Task: estimate the DFT (PBEsol) result for NaHF2 (R-3m, No. 166).
Answer: bulk modulus B 34 GPa